Simulation summary

At the r²SCAN level, the (110) surface of Y2RuNi [P4/mmm] (9.5 Å film) (remark: doubtful) shows an electronic density of states near the Fermi level (within about 0.2 eV) of 0.784 states/eV per atom.
According to GGA-PBEsol, the (11-20) surface of Sr2Ag6Sn [P-3m1] (11.9 Å film) has an electronic density of states near the Fermi level (within about 0.2 eV) of 0.414 states/eV per atom.